With DFT (r2SCAN), we obtain for an O vacancy with added H near the interface of amorphous Al2O3 on bixbyite In2O3(001) (5.2 Å into the amorphous Al2O3 from interface 1) (remark: one site in one model; one charge is only metastable; the passivant doesn't stay bonded at the defect; the defect moves or rebonds away from this site; includes a wider rearrangement of the stack; its depth differs with its charge; the same calculation in HSE06 missed its lab check) an E(+3/+2) − EV in bixbyite In2O3 of 5.10 eV.